DFT results

Compound & Case & Functional & Remark & Initial-state O 1s core-level binding energy shift relative to the O average in the defect-free film [eV] & Initial-state oxygen 1s core-electron binding energy minus that of the same atom without the defect [eV] \\
\hline
amorphous Ga2O3 & O atom (bonded to 4 Ga; 3.82 Å from the defect) at interstitial H (charge +1; as a hydroxyl; nearest metals Ga at 2.4 Å, Ga at 2.5 Å, Ga at 2.8 Å, Ga at 3.0 Å and Ga at 3.1 Å) & r2SCAN & not checked against measurements; a learned potential made the glass; includes a lasting rearrangement of the glass; without the cell's charged background, about 0.2 eV higher per unit of positive charge; with the core hole its sign may differ & -0.01 & 0.15 \\